trigonal Ti4CrGe3 (#162); DFT (r2SCAN); formation energy: -0.62 eV/atom